Simulation summary

As<sub>5</sub>P<sub>3</sub> (P3m1); r²SCAN+D3(BJ); lattice parameter a 6.948 Å; c-axis length 4.443 Å; calculated density 4.179 g cm⁻³; mean nearest-neighbour distance 2.381 Å; minimum first-shell coordination distance d<sub>min</sub> of As 2.366 Å; longest center-to-vertex distance in the As coordination polyhedron 2.468 Å